* monoclinic aluminum gallium phosphide (Al3GaP4) (Cm, no. 8), (010) slab, 5.8 Å film: PBE ionization potential (IP) 5.75 eV